Calculated properties

A surface Hf atom (bonded to 6 O, and to N of the adsorbate; 1.8 Å below the adsorbate-free surface's top heavy atom) beside intact adsorbed benzotriazole on hydroxylated monoclinic HfO₂(-111) surface (2.3 terminal OH/nm², 2.3 bridging OH/nm²) (at a coverage of 0.76/nm²) was studied in r2SCAN ΔSCF on r2SCAN+rVV10 geometries (remark: its lab check passed, but had no case like this; its calibration, in a metal, may not carry over; less sure for a transition metal in a compound), where its binding energy Eb of the hafnium 4f7/2 level with respect to the vacuum level of the surface without adsorbates (calibrated to one measured line) equals 21.43 eV.